DFT results

formula	space group	functional	density of states within about 0.2 eV of the Fermi level [states/eV per atom]
PdSn₄	P4/nbm	rev-vdW-DF2	0.469